Simulation summary

- Ni-Cu-Ga compound Ni3CuGa2 in P4/mmm: DFT-r2SCAN unscreened plasma energy of the conduction electrons 5.99 eV, minimum unscreened plasma energy over polarizations 4.59 eV, position of the lowest plasmon resonance 15.74 eV, −ε1/ε2 at 633 nm 0.46, solar-weighted absorptance of an optically thick sample 37 %, T_lum (film thickness 10 nm) 34 %
- Ti-Co-Al compound TiCoAl in Pnma: DFT-r2SCAN unscreened plasma energy of the conduction electrons 2.67 eV, minimum unscreened plasma energy over polarizations 2.28 eV, position of the lowest plasmon resonance 17.07 eV, −ε1/ε2 at 633 nm 0.08, solar-weighted absorptance of an optically thick sample 40 %, T_lum (film thickness 10 nm) 18 %
- Ca-Ga-Sn compound Ca2GaSn4 in I4/mmm: DFT-r2SCAN unscreened plasma energy of the conduction electrons 5.51 eV, minimum unscreened plasma energy over polarizations 3.41 eV, position of the lowest plasmon resonance 12.77 eV, −ε1/ε2 at 633 nm 1.4, solar-weighted absorptance of an optically thick sample 24 %, T_lum (film thickness 10 nm) 27 %
- IrSb2 (iridium antimonide) in Pnnm: DFT-r2SCAN unscreened plasma energy of the conduction electrons 3.62 eV, minimum unscreened plasma energy over polarizations 2.91 eV, position of the lowest plasmon resonance 18.61 eV, solar-weighted absorptance of an optically thick sample 57 %, T_lum (film thickness 10 nm) 32 %, hyperbolic bandwidth 0.13 eV